Simulation summary

| Formula | Space group | Case | Theory | Remark | Result |
|---|---|---|---|---|---|
| HfZrO4 | Pc | Al on Zr's site next to Ga on Hf's site, polar orthorhombic phase, Hf and Zr in alternate (001) planes, charge -1, spin 1/2, about C1 symmetry, nucleus: O with 2 Zr at 2.01 to 2.24 Å and 1 Hf at 2.13 Å, 2.63 Å from the atom with the most spin | r²SCAN on HSE06 geometries | this charge is never the stable one | quadrupole coupling eQVzz/h of ¹⁷O 1.58 MHz; net spin on the atom (in its Voronoi cell) 0.071 electrons |
| reaction Ta((CH3)3CN)(N(CH3)2)2(NH2)* + H* → Ta((CH3)3CN)(N(CH3)2)(NH2)* + HN(CH3)2* on N-terminated ε-TaN(10-11) | - | - | r²SCAN+rVV10//rev-vdW-DF2 | this method puts whole depositions too far uphill | reaction energy (each species adsorbed separately) -0.02 eV |
| α-quartz SiO₂(0001) with 9.7 geminal silanols per nm² after addition of 4.2 HCl per nm² | - | recoil ejection of HCl from the surface, non-covalently held HCl, kicked as one body along the outward surface normal, H depth 0.93 Å from the topmost atom, 1.44 nm² cell, 0 K | r2SCAN | not checked against measurements | frozen-atom removal energy (to take neutral HCl far away with every atom frozen) 0.33 eV |
| single C atom on free-standing monolayer 1H-MoS₂ with two S vacancies, one per face, as close together as possible | - | - | rev-vdW-DF2 on r²SCAN+rVV10 geometries | r2SCAN+rVV10 missed the one such barrier measured; partly strain, at r2SCAN+rVV10's lattice constant | energy relative to the free atom (at the transition state for passing through) -7.52 eV |